| Crystal | Symmetry | System | Functional | Calculated lowest direct band-gap energy E_dir [eV] | experiment |
|---|---|---|---|---|---|
| tungstia | P-42_1m, tetragonal | +0.75% biaxial strain in the (001) plane | AM05 | 1.357 | unstrained WO3 (P21/c): smallest direct gap = 3.5 eV (direct optical gap, photoelectrochemical) |
| YLuSe2F2 | R-3m, rhombohedral | - | HSE06@PBE | 3.814 | - |
| ordered CdSe0.5S0.5 | P6_3mc, hexagonal | - | HSE06@PBE | 1.583 | - |
| CdPbO2 | P4mm, tetragonal | at 3 GPa | PBE0@PBE | 3.249 | - |